DFT results

bare WC(0001), ending in W versus amorphous SiO2 with 4.1 OH per nm², initial uptake of tetrakis(ethylmethylamido)hafnium with no inhibitor, precursor at 10 Pa / transition-state theory on optB88-vdW//r²SCAN+rVV10 (no better than guessing on published processes) (remark: r2SCAN+rVV10 missed its lab check on sticking probabilities; first steps on ideal surfaces, not a film's selectivity; one patch of a glass that a learned potential made; the slab has a lower form; this approach missed its lab check on selectivity; uptake on SiO2 may be too high; uptake on WC(0001) may be too high) / log10 of the uptake rate ratio, WC(0001) versus SiO2, 150 °C: 0.0 / log10 of the uptake rate ratio, WC(0001) versus SiO2, 250 °C: 0.0 / log10 of the uptake rate ratio, WC(0001) versus SiO2, 350 °C: 0.0
amorphous Al2O3 with 7.2 OH per nm², reaction [C6H5FN]* + MoCl5 → Cl* + [C6H5FN]MoCl4 at a full inhibitor layer of FC6H4NH2 (bound by FC6H4NH2 + OH* → C6H5NF* + H2O; 3.6 per nm²), 1.11 nm² cell, gas at 10 Pa / transition-state theory on HSE06-D3(BJ)//r²SCAN+rVV10 (remark: not checked against measurements; from a constrained structure, not a true saddle; one patch of a glass that a learned potential made; the adsorbed precursor is ionized, so this holds only at about one per cell; the constraint may raise the top; the slab has a lower form; with estimated vibrations) / Arrhenius activation energy for reaction from the adsorbed state (400 °C): 1.87 eV / log10 k_fwd (k_fwd in s⁻¹, adsorbed reactant) at 400 °C: -3.7
a-HfO2 (6.7 OH/nm²), reaction O-H* + Hf(NMe2)4 → O-Hf(NMe2)3* + HNMe2 (Hf(NMe2)4 = tetrakis(dimethylamido)hafnium) at a full inhibitor layer of FC6H4NH2 (bound by FC6H4NH2 + OH* → C6H5NF* + H2O; 3.3 per nm²), less one molecule per cell,, 1.19 nm² cell / r²SCAN+rVV10 (remark: not checked against measurements; one patch of a glass that a learned potential made) / apparent activation energy relative to the separated reactants: -0.50 eV / activation barrier relative to the adsorbed state: 0.68 eV / shift of the transition-state energy by the inhibitor, inhibited less uninhibited surface, each at its best site: 1.55 eV / reaction energy with the products still adsorbed, referenced to the separated reactants: -1.56 eV / reaction energy including product desorption, relative to the separated reactants: -1.38 eV
bare Cu(111), reaction Ta(NtBu)(NMe2)3 → C10H26N4Ta* + H* (by C-H scission; Ta(NtBu)(NMe2)3 = (tert-butylimido)tris(dimethylamido)tantalum) at a full inhibitor layer of butanethiol (bound by BuSH → C4H9S* + ½ H2; 6.1 per nm²), less one molecule per cell,, 1.48 nm² cell / optB88-vdW//r²SCAN+rVV10 (remark: not checked against measurements; a surface atom is drawn up, over an unknown barrier; an unconfirmed saddle; its electronic state is in doubt) / apparent activation energy relative to the separated reactants: 1.69 eV / activation barrier relative to the adsorbed state: 2.63 eV / shift of the transition-state energy by the inhibitor, inhibited less uninhibited surface, each at its best site: 2.30 eV
a-SiO2 (4.1 OH/nm²), reaction O-[C10H23Si]* + Ru(EtCp)2 → O-Ru(EtCp)* + [C10H23Si]EtCp (Ru(EtCp)2 = bis(ethylcyclopentadienyl)ruthenium) at a full inhibitor layer of (dimethylamino)dimethyl(octyl)silane (bound by SiMe2(nOct)(NMe2) + H* → SiC10H23* + C2H7N; 2.8 per nm²), 1.45 nm² cell / rev-vdW-DF2//r²SCAN+rVV10 (remark: not checked against measurements; a structure isn't fully relaxed; from a constrained structure, not a true saddle; one patch of a glass that a learned potential made; the slab has a lower form) / apparent activation energy relative to the separated reactants: 4.52 eV / activation barrier relative to the adsorbed state: 5.57 eV
clean tungsten (110) surface, tetrakis(dimethylamido)hafnium adsorbed on a full inhibitor layer of phenylphosphonic acid (bound by PhPO3H2 → PC6H6O3* + ½ H2; 2.0 per nm²), less one molecule per cell,, 1.48 nm² cell / r²SCAN+rVV10 (remark: not checked against measurements) / molecular ΔE_ads (negative for binding): -2.60 eV
clean TiN(100) surface, reaction RuCpEt(CO)2 → Ru(C5H5)Et(CO)* + CO* (RuCpEt(CO)2 = dicarbonyl(cyclopentadienyl)(ethyl)ruthenium) at a full inhibitor layer of acetylacetone (enol) (bound by Hacac → C5H7O2* + ½ H2; 3.4 per nm²), less one molecule per cell,, 1.78 nm² cell / optB88-vdW//r²SCAN+rVV10 (remark: not checked against measurements; an unconfirmed saddle; its electronic state is in doubt) / activation barrier relative to the adsorbed state: 2.01 eV
clean ruthenium (0001) surface, bis(ethylcyclopentadienyl)ruthenium adsorbed on a full inhibitor layer of 1-hexene (bound by BuCHCH2 → C6H11* + ½ H2; 4.4 per nm²), 1.57 nm² cell, gas at 10 Pa / transition-state theory on r²SCAN+rVV10 (remark: not checked against measurements; with estimated vibrations) / log10 of the equilibrium fractional coverage by the intact molecule at 250 °C, ignoring reactions: -8.6
bare cubic TaN(100), distorted, reaction [C2H5O]* + HfCl4 → Cl* + [C2H5O]HfCl3 at a full inhibitor layer of ethanol (bound by EtOH → C2H5O* + ½ H2; 7.8 per nm²), less one molecule per cell,, 1.54 nm² cell, gas at 10 Pa / transition-state theory on r²SCAN+rVV10 (remark: not checked against measurements; a higher saddle may lie on the way; an unconfirmed saddle; in the adsorbed product the ligand only bridges to the surface; its electronic state is in doubt; the ideal slab's distortion is peculiar to this cell; with estimated vibrations) / log10 of the net turnover frequency in s⁻¹ at 150 °C, neglecting competing reactions: -27.2 / log10 of the net turnover frequency in s⁻¹ at 250 °C, neglecting competing reactions: -22.2 / log10 of the net turnover frequency in s⁻¹ at 350 °C, neglecting competing reactions: -18.8
a-Si3N4 with 4.3 NH2/nm² and 4.3 NH/nm², reaction N-H* + MoCp2H2 → N-MoH2(C5H5)* + CpH (MoCp2H2 = bis(cyclopentadienyl)dihydridomolybdenum) at a full inhibitor layer of acetic acid (bound by AcOH + NH2* → C2H3O2* + NH3; 4.3 per nm²), less one molecule per cell,, 1.16 nm² cell, gas at 10 Pa / transition-state theory on HSE06-D3(BJ)//r²SCAN+rVV10 (remark: not checked against measurements; its edge-sharing tetrahedra may be unusually reactive; one patch of a glass that a learned potential made; the slab has a lower form; with estimated vibrations) / log10 of the net turnover frequency in s⁻¹ at 150 °C, neglecting competing reactions: -34.7 / log10 of the net turnover frequency in s⁻¹ at 250 °C, neglecting competing reactions: -28.4 / log10 of the net turnover frequency in s⁻¹ at 350 °C, neglecting competing reactions: -24.1